With r2SCAN+rVV10, we obtain for SiH3(NMe2) adsorbed on bare Ge(100), with buckled dimers (p(2×2)) (0.78 intact molecules per nm²) a deformation energy of the surface of 0.21 eV, a deformation energy of the adsorbate of 0.26 eV, an interaction energy of the deformed adsorbate and surface of -1.91 eV and a nonlocal dispersion term of the adsorption energy of -0.40 eV.
With r2SCAN+rVV10, we obtain for BuNH2 adsorbed on α-cristobalite SiO2(101) with 2.4 OSiMe3 and 2.4 OH per nm² (0.61 intact molecules per nm²) (remark: one of several forms of this termination) a deformation energy of the surface of 0.35 eV, a deformation energy of the adsorbate of 0.02 eV, an interaction energy of the deformed adsorbate and surface of -1.32 eV and a nonlocal dispersion term of the adsorption energy of -0.40 eV.
Calculations on CH<sub>2</sub> on bare alpha-Al<sub>2</sub>O<sub>3</sub>(0001) (0.73 intact molecules per nm²) with r2SCAN+rVV10 yield a deformation energy of the surface of 0.91 eV, a deformation energy of the adsorbate of 0.19 eV, an interaction energy of the deformed adsorbate and surface of -3.89 eV, a nonlocal dispersion term of the adsorption energy of -0.14 eV, a zero-point energy change on adsorption of 0.27 eV and a highest harmonic wavenumber of the adsorbate of 3177 cm-1.
Calculations on CH2 adsorbed on Si(100)-(2×1), with one Cl on each dimer atom (coverage 0.85 per nm², intact) with r2SCAN+rVV10 (remark: distant slab atoms move, so it may depend on the cell's size; at best metastable, as a reacted form is lower in r2SCAN+rVV10) yield a deformation energy of the surface of 2.21 eV, a deformation energy of the adsorbate of 0.22 eV, an interaction energy of the deformed adsorbate and surface of -4.09 eV, a nonlocal dispersion term of the adsorption energy of -0.19 eV, a zero-point energy change on adsorption of 0.26 eV and a highest harmonic wavenumber of the adsorbate of 3159 cm-1.
Calculations on MeOH adsorbed on hydroxylated monoclinic HfO2(001), with 7.6 bridging OH per nm² (0.95 intact molecules per nm²) with r2SCAN+rVV10 yield a deformation energy of the surface of 0.32 eV, a deformation energy of the adsorbate of 0.03 eV, an interaction energy of the deformed adsorbate and surface of -1.50 eV, a nonlocal dispersion term of the adsorption energy of -0.23 eV, a zero-point energy change on adsorption of 0.08 eV and a highest harmonic wavenumber of the adsorbate of 3331 cm-1.
With r2SCAN+rVV10, we obtain for H2S adsorbed on GaN(0001), with OH on three in four of the top Ga atoms and H2O on the rest (coverage 0.95 per nm², intact) (remark: the slab has an unscreened polarization field; the surface is metastable, as it has a lower form) a deformation energy of the surface of 0.11 eV, a deformation energy of the adsorbate of 0.01 eV, an interaction energy of the deformed adsorbate and surface of -0.50 eV, a nonlocal dispersion term of the adsorption energy of -0.14 eV, a zero-point energy change on adsorption of 0.07 eV and a highest harmonic wavenumber of the adsorbate of 2589 cm-1.
With r2SCAN+rVV10, we obtain for tBuCOOH adsorbed on TiN(111), with a full layer of O in the places of the next N, and H on one O in three (1.08 intact molecules per nm²) (remark: an idealized termination) a deformation energy of the surface of 0.10 eV, a deformation energy of the adsorbate of 0.14 eV, an interaction energy of the deformed adsorbate and surface of -1.37 eV and a nonlocal dispersion term of the adsorption energy of -0.41 eV.
With r2SCAN+rVV10, we obtain for SiBr<sub>4</sub> on clean Cu(111) (1.14 intact molecules per nm²) (remark: at best metastable, as a reacted form is lower in r2SCAN+rVV10) a deformation energy of the surface of 0.01 eV, a deformation energy of the adsorbate of 0.01 eV, an interaction energy of the deformed adsorbate and surface of -0.71 eV, a nonlocal dispersion term of the adsorption energy of -0.51 eV, a zero-point energy change on adsorption of 0.00 eV and a highest harmonic wavenumber of the adsorbate of 488 cm-1.
Calculations on Si(nPr)(OMe)3 adsorbed on bare α-MoO3(010) (0.77 intact molecules per nm²) with r2SCAN+rVV10 (remark: at best metastable, as a reacted form is lower in r2SCAN+rVV10) yield a deformation energy of the surface of 0.03 eV, a deformation energy of the adsorbate of 0.05 eV, an interaction energy of the deformed adsorbate and surface of -0.61 eV and a nonlocal dispersion term of the adsorption energy of -0.42 eV.
With r2SCAN+rVV10, we obtain for Ti(NMe2)4 adsorbed on amorphous Si3N4 with 4.3 NH2 and 4.3 NH per nm² (0.86 intact molecules per nm²) (remark: partly dissociated, with a bond stretched by over 18%; one small patch, and a learned potential made the glass; the surface is metastable, as it has a lower form; a bond of the surface opens) a deformation energy of the surface of 2.76 eV, a deformation energy of the adsorbate of 1.76 eV, an interaction energy of the deformed adsorbate and surface of -5.77 eV and a nonlocal dispersion term of the adsorption energy of -0.84 eV.
Calculations on Hf(NMe2)4 adsorbed on bare NiAl(110) (1.08 intact molecules per nm²) with r2SCAN+rVV10 yield a deformation energy of the surface of 0.51 eV, a deformation energy of the adsorbate of 3.09 eV, an interaction energy of the deformed adsorbate and surface of -6.00 eV and a nonlocal dispersion term of the adsorption energy of -1.09 eV.
With r2SCAN+rVV10, we obtain for WCl5 adsorbed on bare anatase TiO2(101) (coverage 0.86 per nm², intact) a deformation energy of the surface of 2.35 eV, a deformation energy of the adsorbate of 1.78 eV, an interaction energy of the deformed adsorbate and surface of -6.35 eV, a nonlocal dispersion term of the adsorption energy of -0.63 eV, a zero-point energy change on adsorption of 0.03 eV and a highest harmonic wavenumber of the adsorbate of 402 cm-1.